Calculated properties

Formula; Space group; Functional; Birefringence at 248 nm on HSE06's bands; Refractive index at 248 nm on HSE06's bands
Ag2CdSiTeSe3; Cm; HSE06; 0.429; 2.81
NaZn₂GaTe₄; I4̄2m, tetragonal; HSE06; 0.197; 2.83
CaMnPF; P4/nmm, tetragonal; HSE06; 0.484; 1.99
ZnMnO3; R-3; HSE06; 0.243; 2.96
kesterite copper zinc silicon sulfide; -; HSE06; 0.008; 3.10